MnRuRhGa (R3m) | SevenNet-l3i5 (machine-learned potential) | formation energy per atom -0.41 eV atom⁻¹
Ir7Ga (Fm-3m) | SevenNet-0 (machine-learned potential) (remark: without LO-TO splitting) | maximum zone-center phonon frequency (no LO-TO splitting) 137 1/cm
AgInTe2 (Amm2) | r²SCAN | density of states N(E) averaged over approximately E_F ± 0.4 eV 0.174 states/eV per atom
AuSrO2 (C2/m, No. 12), uniaxial [010] strain of -1.5%, laterally clamped | GGA-PBEsol | computed bandgap 1.39 eV
1:2 ordered perovskite Ta2MgBa3O9 | HSE06+BSE (remark: doubtful: the reference from which the result counts may be unsound) | binding energy of the lowest zero-momentum exciton 0.682 eV
B5Al3PSb7 (Pmm2, No. 25), -1.6% uniaxial deformation along [100] | r²SCAN | unit-cell parameter a 3.809 angstrom | length of lattice vector b 7.832 angstrom | unit-cell parameter c 11.25 angstrom | calculated density 5.036 g/cm^3 | mean NN distance 2.302 angstrom | minimum first-shell distance around P 2.027 angstrom
TiGe2SiO8 (Cmmm), on the lattice of SnGe2SiO8 | GGA-PBEsol | computed lowest direct band-gap energy E_dir 1.604 eV
ZnMg2O3 (I4/mmm, No. 139) | DFT-LDA | volume 9.3 Å^3/atom
Mn8C (Fm-3m, No. 225) | r²SCAN (remark: doubtful; without LO-TO splitting) | maximum zone-center phonon frequency (no LO-TO splitting) 618 1/cm
Cu2SnTe3 (Cmc21), +2% biaxial strain in the (001) plane, other dimensions held | HSE (remark: doubtful) | computed bandgap 0.37 eV
BeRb4AsP (P1, No. 1) | MS1 (remark: doubtful: it includes the strain energy of another functional's geometry) | energy relative to the R3m ordering 0.290 meV/atom
SnCdAg2STe3 (Cm, No. 8), Cm configuration, 50% heteroatomic pairs | GGA-PBEsol | formation energy per atom -0.19 eV atom⁻¹